Calculated properties

Rb₂KCmF₆ in No. 14 was studied in r2SCAN, where its mean atomic volume equals 21 A^3/atom.
Within r2SCAN, SnNb in No. 198 is found to have a Nb 4d partial density of states at the Fermi level per eV per Nb atom of 0.66, a Sn 5s partial density of states at the Fermi level per eV per Sn atom of 0.011 and a Sn 5p partial density of states at the Fermi level per eV per Sn atom of 0.12.
Within r2SCAN, Ag₂Hf₃Mg₂ in No. 65 is found to have an energy width ΔE of the hyperbolic window of 0.00 eV and an average interband ε₂ between 800 and 2500 nm of 42.
Within r2SCAN, Ag₃Y₂Sr in No. 123 is found to have a small-sphere absorption in water over the 400–700 nm range of 33 μm²/μm³ and a small-sphere absorption in water over the 700–1350 nm range of 8.0 μm²/μm³.
Within r²SCAN+U, CrHoTeO₆ in No. 163 is found to have a C11 of 313 GPa, a C12 of 135 GPa, a C13 of 112 GPa, a C33 of 206 GPa, a C44 of 94.7 GPa and a C15 of 23.4 GPa.
Within r2SCAN, Al₅Fe₆Nb in No. 71 is found to have a shear modulus μ of 85.0 GPa, a Young's modulus of elasticity of 203 GPa, a Poisson ratio (ν) of 0.19, a mass per unit volume of 6.08 g/cm³, a K of 109 GPa and an elastic anisotropy index Aᵁ of 0.79.
Zn₄ScCa in No. 47 was studied in r2SCAN, where its C11 equals 77.0 GPa, its C12 equals 35.4 GPa, its C13 equals 38.3 GPa, its C22 equals 155 GPa, its C23 equals 41.0 GPa and its C33 equals 139 GPa.
Within r2SCAN, Al2GeSe in I-42d is found to have a m*_DOS (electrons) of 0.61 m_e, an effective density of states for electrons at T = 300 K of 1.2e+19 cm⁻³, an energy separation to the next conduction band of 0.00 eV, a hole effective mass mp* of 0.56 m_e, a mh* (DOS) of 2.1 m_e and a hole effective density of states (Nv) at 300 K of 7.6e+19 cm⁻³.